Ni2Al5 (space group C2/c) | LDA (remark: doubtful: it includes the strain energy of another functional's geometry) | ΔHf: -0.45 eV atom⁻¹